When Cu2GaAlO4 (space group P-3m1, trigonal) (at p = 12 GPa) is calculated with r2SCAN, the softest optical mode frequency at q = 0 (negative if unstable) is 52.18 1/cm, the lattice thermal conductivity at 300 K, averaged over x, y and z is 55.92 W/(m·K), the phonon thermal conductivity κ_ph in the plane normal to c at 300 K is 51.39 W/(m·K), the lattice thermal conductivity in the c direction at 300 K is 64.98 W/(m·K) and the directionally averaged lattice thermal conductivity at 300 K without isotope scattering is 57.12 W/(m·K). When Rh2In2Sn (space group P-3m1, trigonal) ((0001) in-plane biaxial strain of +1.5%) is calculated with SevenNet-l3i5 (machine-learned potential), the atomic volume is 20.4 Å³ per atom.